Calculated properties

trigonal In2PSb (P3m1), neutral antisite Sb on the P sublattice, 36-atom cell | DFT-HSE06 | calculated gap between filled and empty levels 0.199 eV
tetragonal Cu2HfSc (P4/mmm), (110) surface plane, 9.0 Å film | DFT-PBEsol | mean distance to the nearest neighbour 2.624 Å | distance between the film's outermost nuclei 7.123 Å | shortest distance between two atoms 2.602 Å
rhombohedral silver aluminium telluride (AgAlTe2) (R3m), Sn substituting for Al, 1 in 7 | DFT-PBE | lattice constant a 4.552 Å | lattice constant c 21.83 Å | mean distance from the doped site to its 4 nearest neighbours 3.102 Å | change in volume per atom 1.729 %
trigonal ZnHgSe2 (P3m1), (11-20) surface plane, 4.1 Å film | DFT-PBEsol | electron affinity 3.82 eV